Compound  Space group  Case  Theory  Remark  ⁷³Ge hyperfine principal value A_1 (ordered by increasing magnitude) [MHz]  Principal HFCC A(⁷³Ge), intermediate in magnitude [MHz]  Principal component of A(⁷³Ge) with the largest absolute value [MHz]
tetragonal GeO₂  -  Ge-site vacancy, charge -1, spin 1/2, about Cs symmetry, nucleus: Ge with 6 O at 1.85 to 1.93 Å, 2.7 Å from the atom with the most spin  HSE06  the state is in doubt; the isotropic part lacks core polarization  4.78  4.82  5.12
zinc-blende SiGe  -  P–vacancy complex (P_Si–V_Si), an ordered alloy, charge 0, spin 1/2, about C1 symmetry, nucleus: Ge with 3 Si at 2.40 to 2.41 Å, with the most spin  HSE06  the ground state is unsure; the isotropic part lacks core polarization  -165  -166  -224
diamond-cubic Ge  -  divacancy (V2) (V_Ge–V_Ge), at the measured lattice, charge -2, spin 1, about C2h symmetry, nucleus: Ge with 3 Ge at 2.48 to 2.52 Å, with the most spin, mean of 4 alike  HSE06  the ground state is unsure; probably depends on the cell's size; the isotropic part lacks core polarization  -58.0  -58.5  -67.7
Si-I  -  Ge interstitial, charge +1, spin 1/2, about C3v symmetry, nucleus: Ge with 7 Si at 2.46 to 2.71 Å, part of the defect and with the most spin  HSE06  this charge is never the stable one; probably depends on the cell's size; the isotropic part lacks core polarization  6.31  6.31  -26.1
anatase TiO2  I41/amd  Ge on Ti's site, charge +1, spin 1/2, about Cs symmetry, nucleus: Ge with 6 O at 1.83 to 1.97 Å, part of the defect, 1.97 Å from the atom with the most spin  HSE06  the isotropic part lacks core polarization  6.46  6.92  7.40